Computed values

an isolated pair of neutral Al and P atoms, lowest electronic state found, head-on collision, by centre-of-mass energy; scalar-relativistic LDA (remark: not checked against measurements); r_min at 1 eV: 1.617 Å; r_min at 3 eV: 1.538 Å; r_min at 10 eV: 1.370 Å; r_min at 30 eV: 1.129 Å; r_min at 100 eV: 0.827 Å; r_min at 300 eV: 0.603 Å
an isolated pair of neutral Mn and Nb atoms, lowest electronic state found, head-on collision, by centre-of-mass energy; scalar-relativistic CCSD(T) (remark: not checked against measurements; less sure, as one determinant describes the pair poorly); r_min at 1 eV: 1.553 Å; r_min at 3 eV: 1.477 Å; r_min at 10 eV: 1.354 Å; r_min at 30 eV: 1.197 Å
neutral Ni atom interacting with a second neutral Ni atom in vacuum, lowest-energy electronic solution found, head-on encounter, energy as ECM; scalar-relativistic Hartree-Fock (remark: not checked against measurements); r_min at 3000 eV: 0.377 Å
isolated Ga⁰–Xe⁰ atom pair, lowest-energy electronic solution found, head-on encounter, energy as ECM; scalar-relativistic r2SCAN (remark: not checked against measurements); r_min at 1000 eV: 0.656 Å; r_min at 3000 eV: 0.4655 Å
isolated Sc⁰–Ga⁰ atom pair, lowest-energy electronic solution found, head-on encounter, energy as ECM; scalar-relativistic ωB97M-V (remark: not checked against measurements); r_min at 1 eV: 2.065 Å; r_min at 3 eV: 1.861 Å; r_min at 10 eV: 1.556 Å; r_min at 30 eV: 1.280 Å; r_min at 100 eV: 0.994 Å; r_min at 300 eV: 0.740 Å
an isolated pair of neutral Fe and Br atoms, lowest electronic state found, head-on collision, by centre-of-mass energy; scalar-relativistic PBE0 (remark: not checked against measurements); r_min at 1000 eV: 0.565 Å; r_min at 3000 eV: 0.3927 Å
isolated Pd⁰–Au⁰ atom pair, lowest-energy electronic solution found, head-on encounter, energy as ECM; scalar-relativistic Hartree-Fock (remark: not checked against measurements); r_min at 1000 eV: 0.745 Å; r_min at 3000 eV: 0.548 Å
isolated Mo⁰–Tc⁰ atom pair, lowest-energy electronic solution found, head-on encounter, energy as ECM; scalar-relativistic Hartree-Fock (remark: not checked against measurements); r_min at 10 eV: 1.611 Å; r_min at 30 eV: 1.364 Å; r_min at 100 eV: 1.119 Å; r_min at 300 eV: 0.906 Å; r_min at 1000 eV: 0.676 Å; r_min at 3000 eV: 0.4788 Å
isolated Ni⁰–Tl⁰ atom pair, lowest-energy electronic solution found, head-on encounter, energy as ECM; scalar-relativistic MP2 (remark: not checked against measurements); r_min at 300 eV: 0.896 Å
isolated Ca⁰–Ge⁰ atom pair, lowest-energy electronic solution found, head-on encounter, energy as ECM; scalar-relativistic LDA (remark: not checked against measurements); r_min at 1000 eV: 0.525 Å; r_min at 3000 eV: 0.3568 Å
isolated N⁰–Br⁰ atom pair, lowest-energy electronic solution found, head-on encounter, energy as ECM; scalar-relativistic ωB97M-V (remark: not checked against measurements); r_min at 1 eV: 1.398 Å; r_min at 3 eV: 1.334 Å; r_min at 10 eV: 1.206 Å; r_min at 30 eV: 1.041 Å; r_min at 100 eV: 0.825 Å; r_min at 300 eV: 0.604 Å
isolated Cu⁰–Nb⁰ atom pair, lowest-energy electronic solution found, head-on encounter, energy as ECM; scalar-relativistic CCSD(T) (remark: not checked against measurements; less sure, as one determinant describes the pair poorly); r_min at 30 eV: 1.284 Å; r_min at 100 eV: 1.030 Å